First-principles data

| Compound | Space group | Theory | Remark | Highest optical phonon frequency at Γ [cm⁻¹] |
|---|---|---|---|---|
| C4H4ON2S | P-1 | r²SCAN+rVV10 | without LO-TO splitting | 3216 |